{"compound": "a-InGaZnO4 (cooling rate 270 K/ps)", "system": "O atom (bonded to 2 In, 1 Ga and 1 Zn; 3.98 Å from the defect) at an O vacancy (charge +2; the missing O was bonded to 1 In and 2 Ga; nearest metals Ga at 2.1 Å, In at 2.2 Å, Ga at 2.4 Å, Zn at 3.0 Å and Ga at 3.0 Å)", "method": "r²SCAN", "remark": "not checked against measurements; a learned potential made the glass; includes a lasting rearrangement of the glass; without the cell's charged background, about 0.2 eV higher per unit of positive charge; with the core hole its sign may differ", "O 1s BE shift (initial state only) vs. mean O BE of the defect-free film [eV]": -0.07, "O 1s binding energy shift in the initial-state approximation, relative to the same atom without the defect [eV]": 0.28}
{"compound": "extra O atom at an interstitial site near the amorphous SiO2/amorphous InGaZnO4 interface", "system": "1.6 Å inside a-SiO2 from interface 2, coordinated by 2 O (q = +2) or 2 Si (q = -2)", "method": "HISS", "remark": "one site in one model; not converged with the cell's size; its depth differs with its charge; the same calculation in HSE06 missed its lab check", "defect effective U parameter centered on charge state +1 [eV]": 0.45}